Calculated properties

When Rb5SiO4(OH) [#12] is calculated with r2SCAN, the electron density of states mass is 0.47 m_e, the effective density of conduction states at 300 K is 8.1e+18 per cm³, the distance to the next conduction band is 0.91 eV, the hole mass is 17 m_e, the hole density of states mass is 16 m_e and the effective density of valence states at 300 K is 1.6e+21 per cm³. We ran r²SCAN+rVV10 on KAmGeS4 [P21] and found that its effective density of valence states at 300 K is 3.8e+20 per cm³, its distance to the next valence band of its spin is 0.00 eV and its distance to the valence top of the other spin is 0.58 eV.